DFT results

near-interface V_O–F defect in the a-SiO$_2$/β-Ga$_2$O$_3$(-201) stack, interface 1, 1.0 Å deep in β-Ga$_2$O$_3$ by HISS (remark: one site in one model; shallow levels aren't counted) => stable charge state at E$_F$ = VBM of β-Ga$_2$O$_3$ 1 e, most stable charge state q with Fermi level at the conduction-band minimum of β-Ga$_2$O$_3$ -1 e